First-principles data

v2-sregTM run on Ta3Pd2 intermetallic (#139) finished: electronic density of states near the Fermi level (within about 0.2 eV) = 0.690 states/eV per atom
r²SCAN+SOC run on Hf3Sn intermetallic (#223) finished: electronic density of states near the Fermi level (within about 0.2 eV) = 1.108 states/eV per atom
HSE06 hybrid DFT run on WNi4Al3 intermetallic (#139), +2% axial strain along [001] at fixed cross-section finished: electronic density of states near the Fermi level (within about 0.2 eV) = 0.361 states/eV per atom
DFT (PBEsol) run on Sc5Sb4S (#71), uniaxially strained by -1.6% along [010] finished: electronic density of states near the Fermi level (within about 0.2 eV) = 0.276 states/eV per atom, E(ε) − E(0) = 3.483 meV per atom, applied uniaxial stress (σ > 0 for tension) = -3.024 GPa
DFT-LDA run on rock-salt CdTe (#225) finished: electronic density of states near the Fermi level (within about 0.2 eV) = 0.508 states/eV per atom, mean magnitude of the group velocity on the Fermi surface = 5.713 10⁵ m/s
r2SCAN meta-GGA run on hafnium tantalum silicide (Hf3Ta3Si4) (#38), uniaxially strained by +1% along [100] finished: electronic density of states near the Fermi level (within about 0.2 eV) = 0.284 states/eV per atom, E(ε) − E(0) = 1.010 meV per atom, applied uniaxial stress (σ > 0 for tension) = 2.102 GPa
DFT (PBEsol) run on Au3Mg4 intermetallic (#139), +3.6% (110) biaxial strain finished: electronic density of states near the Fermi level (within about 0.2 eV) = 0.317 states/eV per atom, E(ε) − E(0) = 21.04 meV per atom, average in-plane stress (tensile positive) = 4.676 GPa
DFT (PBEsol) run on ZrCa2S2Se2 (#139) finished: electronic density of states near the Fermi level (within about 0.2 eV) = 0.113 states/eV per atom